Formula	Space group	Case	Functional	Remark	Substitution energy [eV]
Rb2CdGe	Cmcm	As substituting for Ge, 1 in 8	r2SCAN+SOC	doubtful: it includes the strain energy of another functional's geometry	-0.9
K2TlInO4	P2/m	substitutional tin on the indium site (Sn_In), site fraction 1/4	DFT (LDA)	doubtful: it includes the strain energy of another functional's geometry	0.2